First-principles data

LAK on r2SCAN geometries predicts that an O atom (bonded to 1 In, 2 Ga and 1 Zn; 2.75 Å from the defect) at interstitial H (charge -1; as H on metal; nearest metals Ga at 1.6 Å, In at 2.7 Å, Zn at 2.8 Å, In at 3.1 Å and Ga at 3.5 Å) in amorphous InGaZnO_x (In/Ga/Zn molar ratio 2/2/1) (remark: such values missed their lab check; a learned potential made the glass; usually not the lowest form at this charge; includes a lasting rearrangement of the glass; the sign means little, as η is near 1) has a quadrupole coupling C_Q of ¹⁷O of -1.86 MHz.